{"compound": "SrAgTeF", "space_group": "P4/nmm", "method": "r2SCAN", "calculated Eg [eV]": 1.85}
{"compound": "Ag₅PO₄Se", "space_group": "No. 129", "system": "silicon at the phosphorus position (SiP), on 1 of 4 sublattice sites", "method": "r2SCAN", "energy of substitution [eV]": 0.39}
{"compound": "Hf₂FePtSb₂", "space_group": "No. 122", "system": "neutral antisite hafnium on the iron sublattice (HfFe), cell size N_atoms = 24", "method": "r2SCAN", "remark": "doubtful: the moment doesn't fit the electron count, so bands are partly filled on this k-mesh", "total spin moment ms of the cell [μ_B]": 3.82, "max. atomic spin moment ms [μ_B]": 0.872}
{"compound": "TiRuP", "space_group": "No. 189", "method": "r2SCAN", "volume per atom [Å³ per atom]": 13.7}
{"compound": "In3GaAl3P7", "space_group": "R3m", "system": "Hg substituting for In (site 1 of 3), 1 in 9", "method": "HSE06", "energy of substitution [eV]": 1.70}
{"compound": "CoNi2Sb", "space_group": "P4/mmm", "method": "optB88-vdW", "N(E) within ~0.4 eV of EF [states/eV per atom]": 0.893}
{"compound": "Ga5As3Te3", "space_group": "Pmm2", "system": "Cd substituting for Ga (next to 3 As and 1 Te), 1 in 15", "method": "r2SCAN", "a-axis lattice constant [Å]": 4.063, "lattice parameter b [Å]": 12.36, "lattice constant c [Å]": 5.881, "⟨dNN⟩ (dopant site, 4-fold coordination) [Å]": 2.647, "atomic volume change ΔΩ/Ω0 [%]": 1.052}
{"compound": "Ca₂RuCuZn₆", "space_group": "No. 12", "method": "PET-OMat-S (machine-learned potential)", "G_VRH [GPa]": 14.70, "Young's modulus (Voigt–Reuss–Hill average) [GPa]": 40.58, "highest Gamma-point phonon wavenumber of the calculated cell [cm-1]": 303.0, "VRH Poisson's ratio": 0.380, "vL (polycrystal) [km/s]": 3.842, "polycrystalline shear wave velocity [km/s]": 1.689}